{"formula": "amorphous Al2O3 with fluorine, reconstructed", "case": "one impact of a neutral 25 eV Ar atom, target at 0 K, bombarded at normal incidence, line of incidence 0.41 Å from Al (1.6 Å below the surface) and 1.94 Å from O (0.8 Å below), depth zero at the highest host atom, negative on the vacuum side", "xc": "r²SCAN molecular dynamics", "remark": "one trajectory, not a mean; a learned potential made the glass", "distance from the impinging particle to its closest neighbor after 1.2 fs of simulation time [Å]": 3.30, "distance from the impinging particle to its closest neighbor after 7.1 fs of simulation time [Å]": 3.11, "distance from the impinging particle to its closest neighbor after 13 fs of simulation time [Å]": 2.57, "distance from the impinging particle to its closest neighbor after 19 fs of simulation time [Å]": 1.96, "distance from the impinging particle to its closest neighbor after 25.4 fs of simulation time [Å]": 1.54, "distance from the impinging particle to its closest neighbor after 28.3 fs of simulation time [Å]": 1.59}
{"formula": "single layer of WSe2", "case": "one impact of a neutral 35 eV Ar atom, at normal incidence, trajectory 0.51 Å from the outermost Se and 1.48 Å from W lying 1.7 Å below the top, 0 K substrate, depths referenced to the uppermost host atom, positive downward, negative above it", "xc": "r²SCAN molecular dynamics", "remark": "one trajectory, not a mean", "distance from the impinging particle to its closest neighbor after 1 fs of simulation time [Å]": 3.85, "distance from the impinging particle to its closest neighbor after 6 fs of simulation time [Å]": 3.21, "distance from the impinging particle to its closest neighbor after 11 fs of simulation time [Å]": 2.57, "distance from the impinging particle to its closest neighbor after 16.2 fs of simulation time [Å]": 1.96, "distance from the impinging particle to its closest neighbor after 23.9 fs of simulation time [Å]": 1.50, "distance from the impinging particle to its closest neighbor after 34.7 fs of simulation time [Å]": 2.42}